DFT results

Crystal; Symmetry; Case; Functional; Remark; Result
quadruple perovskite YFe4Cu3O12; Im-3; -; r²SCAN; doubtful; "D(E) averaged from about 0.4 eV below to about 0.4 eV above EF 0.223 states/eV per atom; spin polarisation in the vicinity of the Fermi level 33.10 %; highest spin magnetic moment among all atomic sites 3.463 μ_B"
SnAuZr6; Pm-3; neutral tin antisite on the gold site, 32 atoms per supercell; optB86b-vdW; -; D(E) averaged from about 0.4 eV below to about 0.4 eV above EF 0.973 states/eV per atom
Pt11Al5; P2/m; Ir substituting for Pt (site 1 of 7), 1 in 22; HSE06; -; D(E) averaged from about 0.4 eV below to about 0.4 eV above EF 0.293 states/eV per atom
Ga4Pt5Ba2; Fmmm; aluminum substitutional on gallium, 1 of 12 replaced; HSE06; -; D(E) averaged from about 0.4 eV below to about 0.4 eV above EF 0.306 states/eV per atom
NbRh3; Pm-3m; Ta substituting for Rh, 3.7% Ta; GGA-PBEsol; -; D(E) averaged from about 0.4 eV below to about 0.4 eV above EF 0.633 states/eV per atom
Pt3Fe2V; P4/mmm; -; optPBE-vdW; -; "D(E) averaged from about 0.4 eV below to about 0.4 eV above EF 0.836 states/eV per atom; spin polarisation in the vicinity of the Fermi level -16.24 %; highest spin magnetic moment among all atomic sites 2.782 μ_B"
Ge2SiC; R3m; Ga substituting for Si (next to 3 C and 1 Si), 25% Ga; GGA-PBEsol; -; D(E) averaged from about 0.4 eV below to about 0.4 eV above EF 0.186 states/eV per atom
BaIr2Ga3; Cmcm; -; MS-B86bl; -; D(E) averaged from about 0.4 eV below to about 0.4 eV above EF 0.419 states/eV per atom
MoScMgO4; Imma; tantalum substitutional on molybdenum, 25% Ta doping; GGA-PBEsol; -; D(E) averaged from about 0.4 eV below to about 0.4 eV above EF 0.358 states/eV per atom
NbSe2; P63/mmc; rhenium substitutional on niobium (site 1 of 2), 1 of 12 replaced; optPBE-vdW; doubtful: a reported test of magnetic order or of stability may not show what is said of it; D(E) averaged from about 0.4 eV below to about 0.4 eV above EF 0.591 states/eV per atom
ordered CaGa0.5Al0.5; Cmcm; indium substitutional on gallium, 1 of 8 replaced; r²SCAN; -; D(E) averaged from about 0.4 eV below to about 0.4 eV above EF 0.559 states/eV per atom
RhCaGe3; I4mm; magnesium substitutional on calcium, 1 of 5 replaced; HISS; -; D(E) averaged from about 0.4 eV below to about 0.4 eV above EF 0.305 states/eV per atom
Zn2Pt2La; P2/m; magnesium substitutional on zinc, 1 of 12 replaced; GGA-PBEsol; -; D(E) averaged from about 0.4 eV below to about 0.4 eV above EF 0.478 states/eV per atom
ZnNi4Y2As3; P-4m2; neutral nickel vacancy (site 1 of 3), 30 atoms per supercell; GGA-PBEsol; -; D(E) averaged from about 0.4 eV below to about 0.4 eV above EF 0.531 states/eV per atom
Sr2Rh4CuSb3; P-4m2; neutral H interstitial, 30-atom cell; OFR2; -; D(E) averaged from about 0.4 eV below to about 0.4 eV above EF 0.635 states/eV per atom
Pt3Ti2S5Se5; P3m1; neutral sulfur vacancy (site 2 of 5), 45 atoms per supercell; r²SCAN; -; D(E) averaged from about 0.4 eV below to about 0.4 eV above EF 0.289 states/eV per atom
cubic Laves phase Pt2Eu; -; iridium substitutional on platinum, 1 of 16 replaced; GGA-PBEsol; doubtful; D(E) averaged from about 0.4 eV below to about 0.4 eV above EF 2.635 states/eV per atom
211 MAX phase AlTa2C; -; tin substitutional on aluminum, 1 of 8 replaced; r2SCAN+SOC; -; D(E) averaged from about 0.4 eV below to about 0.4 eV above EF 0.327 states/eV per atom
RbAmCO5; P63/mmc; neutral C vacancy, 48-atom cell; PBEsol+SOC; doubtful; D(E) averaged from about 0.4 eV below to about 0.4 eV above EF 0.400 states/eV per atom
SrAuAl4Ge2; R-3m; neutral Sr vacancy, 32-atom cell; r²SCAN; -; D(E) averaged from about 0.4 eV below to about 0.4 eV above EF 0.267 states/eV per atom
Cu2GeSSe2; Cm; gallium substitutional on germanium, 1 of 5 replaced; SG4; -; D(E) averaged from about 0.4 eV below to about 0.4 eV above EF 0.264 states/eV per atom
Co4B3; C2/c; neutral cobalt antisite on the boron site (9-fold site), 42 atoms per supercell; r²SCAN; -; "D(E) averaged from about 0.4 eV below to about 0.4 eV above EF 0.651 states/eV per atom; spin polarisation in the vicinity of the Fermi level -44.92 %; M_tot per cell 24.35 μ_B; highest spin magnetic moment among all atomic sites 1.494 μ_B"
GaInFe4Y4; C2/m; -; r²SCAN; -; "D(E) averaged from about 0.4 eV below to about 0.4 eV above EF 0.813 states/eV per atom; modulus of rigidity (Hill average) 38.26 GPa; VRH Young's modulus 100.0 GPa; energy relative to the composition-weighted average of Y2Fe2In and Y2Fe2Ga in their Cmmm forms 8.766 meV per atom; Voigt-Reuss-Hill Poisson ratio ν_VRH 0.307; speed of sound (longitudinal, polycrystalline) 4.656 km s⁻¹"
GaIn3Mg4Ba2; P-4m2; neutral interstitial boron, 30 atoms per supercell; HSE06; -; D(E) averaged from about 0.4 eV below to about 0.4 eV above EF 0.467 states/eV per atom